Computed values

Calculations on monoclinic Li₄Ca₃Cr₂N₆ (space group C2/m) with DFT (r2SCAN) yield an electronic DOS at the Fermi energy of 0.064 per eV per atom. With DFT (r2SCAN), we obtain for Lu7Ni2Te2 (space group Imm2) an electronic DOS at the Fermi energy of 0.69 per eV per atom. With r²SCAN+rVV10, we obtain for rhombohedral Y₃In₃TiS₈ (space group R3̄m) an electronic DOS at the Fermi energy of 0.020 per eV per atom. Calculations on SrNiIr2Ga4 (space group R-3m) with DFT (r2SCAN) yield an electronic DOS at the Fermi energy of 0.40 per eV per atom. Calculations on tetragonal Pt₂RhIn (space group P4/mmm) with DFT (r2SCAN) yield an electronic DOS at the Fermi energy of 0.84 per eV per atom. With DFT (r2SCAN), we obtain for tetragonal Cu₅Ag₄ (space group I4/mmm) an electronic DOS at the Fermi energy of 0.29 per eV per atom. Calculations on orthorhombic SrZnIn₂ (space group Cmcm) with DFT (r2SCAN) yield an electronic DOS at the Fermi energy of 0.32 per eV per atom. Calculations on CaCo2GeP (space group I4mm) with DFT (r2SCAN) yield an electronic DOS at the Fermi energy of 0.45 per eV per atom. With DFT (r2SCAN), we obtain for monoclinic La₆Rh₃Zn (space group P2₁/m) an electronic DOS at the Fermi energy of 0.80 per eV per atom. With DFT (r2SCAN), we obtain for orthorhombic Ti₅Ga₂As (space group Amm2) an electronic DOS at the Fermi energy of 0.58 per eV per atom. Calculations on hexagonal SrPt₂B (space group P6₂22) with DFT (r2SCAN) yield an electronic DOS at the Fermi energy of 0.48 per eV per atom. Calculations on tetragonal CoRu₂Ga₃ (space group P4/mmm) with DFT (r2SCAN) yield an electronic DOS at the Fermi energy of 0.62 per eV per atom. With DFT (r2SCAN), we obtain for monoclinic CaMg₂Au₈ (space group C2/m) an electronic DOS at the Fermi energy of 0.24 per eV per atom. Calculations on orthorhombic Mg₆Pd₅Sn (space group Immm) with DFT (r2SCAN) yield an electronic DOS at the Fermi energy of 0.32 per eV per atom. Calculations on tetragonal Mg₁₀AuBi₄ (space group I4/m) with r²SCAN+rVV10 yield an electronic DOS at the Fermi energy of 0.30 per eV per atom. With r²SCAN+rVV10, we obtain for orthorhombic YAgUS₄ (space group Imma) an electronic DOS at the Fermi energy of 0.089 per eV per atom. With DFT (r2SCAN), we obtain for Mg6Ga2Al (space group C2/m) an electronic DOS at the Fermi energy of 0.36 per eV per atom. With DFT (r2SCAN), we obtain for rhombohedral Ca₂Pd₅Zn₁₂ (space group R3̄m) an electronic DOS at the Fermi energy of 0.37 per eV per atom. Calculations on BaIn6Ga2 (space group P4/mmm) with DFT (r2SCAN) yield an electronic DOS at the Fermi energy of 0.49 per eV per atom. Calculations on rhombohedral PuPtH₆ (space group R3̄m) with DFT (r2SCAN) yield an electronic DOS at the Fermi energy of 0.24 per eV per atom. With r²SCAN+rVV10, we obtain for hexagonal HfCl₃ (space group P6₃/mcm) an electronic DOS at the Fermi energy of 0.10 per eV per atom. Calculations on monoclinic CrZn₂Al₈ (space group C2/m) with DFT (r2SCAN) yield an electronic DOS at the Fermi energy of 0.35 per eV per atom. Calculations on tetragonal LaYSb (space group I4/mmm) with r²SCAN+rVV10 yield an electronic DOS at the Fermi energy of 0.71 per eV per atom. With DFT (r2SCAN), we obtain for tetragonal ordered Hf₂.₅Ti₀.₅Zn₂ (space group P4/mmm) an electronic DOS at the Fermi energy of 0.57 per eV per atom.